DFT results

Crystal & Symmetry & Case & expt. & Theory & Result \\
\hline
orthorhombic Ge1 Si1 Ti2 & Pmmm & ε_biax = -2.4% in the (100) plane & - & GGA-PBE & lattice parameter a 3.751 Å; lattice constant b 3.700 Å; unit-cell edge length c 4.340 Å; crystallographic density D_x 5.416 g/cc; mean nearest-neighbour (NN) spacing 2.634 Å; d_min(Si–first shell) 2.634 Å \\
orthorhombic Nb1 Se8 W3 & Pmm2 & - & - & r2SCAN+rVV10 & lattice parameter a 3.346 Å; lattice constant b 13.03 Å; unit-cell edge length c 5.795 Å; crystallographic density D_x 8.385 g/cc; mean nearest-neighbour (NN) spacing 2.541 Å \\
Ag3Cu3Sn2 & Pmm2 & -1% biaxial strain in the (001) plane & - & GGA-PBEsol & lattice parameter a 4.445 Å; lattice constant b 5.743 Å; unit-cell edge length c 5.030 Å; crystallographic density D_x 9.720 g/cc; mean nearest-neighbour (NN) spacing 2.728 Å; d_min(Ag–first shell) 2.719 Å \\
orthorhombic Cu1 Ni1 V1 & Imm2 & -1.5% uniaxial deformation along [001] & - & GGA-PBEsol & lattice parameter a 2.498 Å; lattice constant b 3.663 Å; unit-cell edge length c 7.406 Å; crystallographic density D_x 8.487 g/cc; mean nearest-neighbour (NN) spacing 2.453 Å; d_min(Ni–first shell) 2.466 Å \\
TaWMoN3 & R3 & -1.5% biaxial strain in the (0001) plane & - & GGA-PBE & lattice parameter a 4.954 Å; unit-cell edge length c 8.688 Å; crystallographic density D_x 13.56 g/cc; mean nearest-neighbour (NN) spacing 2.189 Å; d_min(N–first shell) 2.186 Å; largest N–ligand distance in the first coordination shell 2.203 Å \\
Cr3Ge & Pm-3m & -1.5% biaxial strain in the (111) plane & unstrained Cr3Ge (cubic, Pm-3n): density = 7.68 g/cm³ & GGA-PBEsol & lattice parameter a 3.603 Å; crystallographic density D_x 8.124 g/cc; mean nearest-neighbour (NN) spacing 2.519 Å; d_min(Cr–first shell) 2.519 Å; largest Cr–ligand distance in the first coordination shell 2.576 Å; lattice strain perpendicular to the (111) planes 1.840 % \\
monoclinic Al2 Ga1 In1 O6 & Cm & ε_biax = +1% in the (001) plane & - & LDA & lattice parameter a 11.47 Å; lattice constant b 3.014 Å; unit-cell edge length c 6.125 Å; crystallographic density D_x 5.439 g/cc; mean nearest-neighbour (NN) spacing 1.866 Å; d_min(O–first shell) 1.744 Å \\
tetragonal Br6 Cs1 Na1 Pb2 & P4/mmm & - & - & GGA-PBEsol & lattice parameter a 5.856 Å; unit-cell edge length c 11.72 Å; crystallographic density D_x 4.337 g/cc; mean nearest-neighbour (NN) spacing 3.156 Å; d_min(Cs–first shell) 4.141 Å; largest Cs–ligand distance in the first coordination shell 4.257 Å \\